Within TM, a neutral vacant Ba site (VBa) in BaCu4Se3 (space group Cmcm) (32 atoms per supercell) is found to have a computed widest gap near the Fermi level of 0.387 eV and a computed gap between filled and empty levels of 0.000 eV. A neutral vacant Ti site (VTi) in LaYTiO5 (space group P1) (32 atoms per supercell) was studied in PBEsol (remark: doubtful: it relaxed to a cell whose proportions differ from the given one's by over 8%), where its net spin moment of the cell equals 4 μB and its largest spin moment on one atom equals 1.039 μB. The (100) surface of TiV3 (space group P4/nmm) (8.9 Å film) was studied in r2SCAN, where its work function equals 3.55 eV. Within LDA, a nanosheet of TiSnPtS6 (space group R3) (3 monolayers) is found to have an electron effective mass of 0.91 m_e. Within HISS, Cr3CN (space group Cmcm) is found to have a computed band gap of 0.00 eV. Si on the C site (SiC) (next to 4 Hf, 1 Nb and 1 Ta) in Hf2TaNbC4 (space group I4/mmm) (site fraction 1/16) was studied in r²SCAN+SOC, where its substitution energy equals 4.04 eV. ZrAu2Ga (1 1 0) (space group Fm-3m) (7.0 Å slab) was studied in r2SCAN, where its surface energy equals 1.21 J/m2. The (11-20) surface of InSnSb (space group P63mc) (8.5 Å film) was studied in HSE06, where its computed band gap equals 0.00 eV. Cl on the Te site (ClTe) (site 3 of 7) in Cd2Hg3Zn2Te7 (space group Cm) (site fraction 1/21) was studied in LDA (remark: doubtful: it includes the strain energy of another functional's geometry), where its substitution energy equals 0.34 eV. I on the Te site (ITe) (site 2 of 2) in Nb2Te (space group C2/m) (site fraction 1/12) was studied in r²SCAN+SOC (remark: doubtful: it includes the strain energy of another functional's geometry), where its substitution energy equals 1.08 eV. MgAl2Se4 (space group P-42m) was studied in DSH, where its computed widest gap near the Fermi level equals 3.714 eV and its computed gap between filled and empty levels equals 3.714 eV. SrPt2GaAl (1 0 0) (space group I-4m2) (4.2 Å slab) was studied in HSE06 (remark: doubtful: it includes the strain energy of another functional's geometry), where its surface energy equals 1.09 J/m2.